* Ga₂O₃ in the amorphous phase, O atom (neighbours Ga at 1.85 Å (which has 4 O), Ga at 1.88 Å (3 O), Ga at 1.90 Å (5 O); 5.4 Å from the defect) at an O vacancy holding one H (charge 0; as H on metal; the missing O was bonded to 3 Ga; nearest metals Ga at 2.0 Å, Ga at 2.1 Å, Ga at 2.1 Å, Ga at 3.0 Å and Ga at 3.2 Å): HSE06 on r²SCAN geometries (remark: not checked against measurements; a learned potential made the glass; this form is never the stable one in HSE06) ¹⁷O isotropic hfcc -44.7 MHz, smallest-magnitude principal value of the ¹⁷O hyperfine tensor -34.3 MHz, ¹⁷O hyperfine principal value (intermediate in magnitude) -34.6 MHz, largest-magnitude principal value of the ¹⁷O hyperfine tensor -65.3 MHz